Simulation summary

pristine (111) facet of Ir, ordered monolayer of the amine C18H39N (R-NH2 → RNH2*, R = octadecyl), surface density 3.93 molecules per nm², 1 in each cell by optB88-vdW on rev-vdW-DF2 geometries (remark: this kind of calculation missed its lab check; such changes were mostly too negative; noisy by about 0.05 eV) → ΔΦ -3.10 eV
unmodified MgO (100) surface, ordered monolayer of the carboxylic acid C7H6O2 (R-COOH → RCOO* + H*, R = phenyl, H* on a surface anion), surface density 3.25 molecules per nm², 2 in each cell by r²SCAN+rVV10 on rev-vdW-DF2 geometries (remark: this kind of calculation missed its lab check; such changes were mostly too negative) → coating-induced vacuum level shift without band bending 0.52 eV
pristine (110) facet of Cu, ordered monolayer of the phosphonic acid C12H27O3P (R-PO(OH)2 → RPO3H* + ½ H2, R = dodecyl), surface density 3.19 molecules per nm², 2 in each cell by rev-vdW-DF2 (remark: this kind of calculation missed its lab check; such changes were mostly too negative; a thicker slab binds a little more weakly) → ΔΦ -1.14 eV